## Dy2O3 (Ia-3), vanadium (V, which isn't a vacancy) on Dy's site, on the 24d site with 6 O neighbours at a mean 2.28 Å
DD-RSH-CAM results
nearest-neighbour V–O distance, charge state +2: 1.73 Å
V displacement from the ideal lattice site, charge state +2: 0.22 Å
nearest-neighbour V–O distance, charge state +1: 1.85 Å
V displacement from the ideal lattice site, charge state +1: 0.06 Å
nearest-neighbour V–O distance, charge state 0: 2.04 Å
V displacement from the ideal lattice site, charge state 0: 0.01 Å

## hafnon (HfSiO₄), hafnium-site vanadium
HSE06 hybrid DFT results
nearest-neighbour V–O distance, charge state -2: 2.12 Å
V displacement from the ideal lattice site, charge state -2: 0.31 Å